[optB88-vdW//rev-vdW-DF2] CH3CH(CH3)NCHCH3 adsorbed on Al/Cu-terminated θ-CuAl2 (101) slab (remark: the same calculation in rev-vdW-DF2 missed its lab check on binding energies): free energy of adsorption with harmonic vibrational contributions at 200 °C and 10 Pa = 0.03 eV, free energy of adsorption with harmonic vibrational contributions at 300 °C and 10 Pa = 0.32 eV, free energy of adsorption with harmonic vibrational contributions at 400 °C and 10 Pa = 0.61 eV
[rev-vdW-DF2] Al(CH3)ClF on the Al/Ru-terminated (110) surface of RuAl (remark: this method missed its lab check on binding energies): free energy of adsorption with harmonic vibrational contributions at 200 °C and 10 Pa = -0.61 eV, free energy of adsorption with harmonic vibrational contributions at 300 °C and 10 Pa = -0.34 eV, free energy of adsorption with harmonic vibrational contributions at 400 °C and 10 Pa = -0.07 eV